{"compound": "MgCoSb", "space_group": "F-43m", "method": "r2SCAN", "calculated band gap E_g [eV]": 0.00}
{"compound": "Mn3Fe8AlS16", "space_group": "Pm", "method": "r2SCAN", "magnetization M [μB/atom]": 0.76}
{"compound": "Th6ZrAu3", "space_group": "P63mc", "system": "spin polarization neglected", "method": "r2SCAN", "theoretical density [g/cc]": 12.07, "cohesive energy of the solid [eV atom⁻¹]": 5.52, "Fermi-level density of states [per eV per atom]": 1.056}
{"compound": "K3FeO4", "space_group": "Pnma", "method": "r2SCANh", "magnetization M [μB/atom]": 0.00}
{"compound": "TaB", "space_group": "I41/amd", "method": "PBE", "magnetization M [μB/atom]": 0.00}
{"compound": "RbCrCl3", "space_group": "Pm-3m", "method": "PBE", "mean atomic volume [Å³/atom]": 25.2}
{"compound": "TlTaBr6", "space_group": "I-4", "method": "vdW-DF-cx", "magnetization M [μB/atom]": 0.00}
{"compound": "AgBSe2", "space_group": "I-42d", "method": "HSE06", "calculated band gap E_g [eV]": 2.62}
{"compound": "Ac2Cu2O5", "space_group": "P4/mbm", "method": "r2SCAN", "magnetization M [μB/atom]": 0.00}
{"compound": "LiTcO4", "space_group": "P21/c", "method": "r2SCAN", "mean atomic volume [Å³/atom]": 17.7}
{"compound": "CsHgPO4", "space_group": "C2", "method": "r2SCAN+rVV10", "theoretical density [g/cc]": 5.33, "cohesive energy of the solid [eV atom⁻¹]": 4.23}
{"compound": "Sr4Ni2V2O11", "space_group": "R-3m", "method": "r2SCAN", "formation energy from the elements [eV atom⁻¹]": -2.66}